{"compound": "PtZr2Si2 (100) surface", "space_group": "P4/mbm", "system": "6.3 Å film", "method": "HSE06", "theoretical Eg (direct) [eV]": 0.543}
{"compound": "ordered Ba2AsCl0.5I0.5", "space_group": "P2/m", "system": "neutral V(Cl), 32-atom cell", "method": "r2SCAN", "mean radial displacement of the defect's first coordination shell (positive outward) [Å]": 0.048, "largest host-atom relaxation distance [Å]": 0.057}